DFT results

Formula	System	Theory	Remark	Quadrupole coupling C_Q of ⁶⁷Zn [MHz]
a-InGaZnO4 at a low density of 5.53 g/cm³	Zn atom (bonded to 5 O; to 4 O without the defect; 3.93 Å from the defect) at interstitial H (charge +1; as a hydroxyl; nearest metals Zn at 2.5 Å, In at 2.6 Å, In at 2.6 Å, In at 2.7 Å and Ga at 2.9 Å)	LAK on r²SCAN geometries	such values missed their lab check; a learned potential made the glass	-23.3